First-principles data

an O vacancy with added 2 H near the interface of amorphous Al2O3 on amorphous InGaZn4O7, 6.4 Å into the amorphous InGaZn4O7 from interface 1 by HSE06 (remark: one site in one model; the passivant doesn't stay bonded at the defect; a nearby site is lower; a lower state of another sort isn't counted; includes a wider rearrangement of the stack; not checked against measurements) -> passivation energy gain relative to 2 free H atoms (positive = bound), for the Fermi level at EC in a-InGaZn4O7 5.63 eV
O vacancy with 2 added H atoms near the amorphous SiO2/amorphous InGaZnO4 interface, depth in a-SiO2 = 5.6 Å, relative to interface 1 by r2SCAN (remark: one site in one model; not checked against measurements) -> binding energy of 2 H relative to free atoms (positive = bound), in charge state +2 before and after 5.44 eV, binding energy of 2 H relative to free atoms (positive = bound), in charge state 0 before and after 5.12 eV